Simulation summary

## glassy InGaZnO4, In atom (neighbours O at 2.10, 2.11, 2.12, 2.14, 2.15 and 2.51 Å; nearest metal Zn at 3.09 Å; 3.1 Å from the defect) at interstitial H (charge +1; as a hydroxyl; nearest metals In at 2.5 Å, In at 2.7 Å, Ga at 2.7 Å, Ga at 2.9 Å and In at 3.1 Å)
r2SCAN results
remark: such values missed their lab check, which had only other elements; a learned potential made the glass
quadrupole coupling C_Q of ¹¹⁵In: 256 MHz
field-gradient asymmetry η: 0.25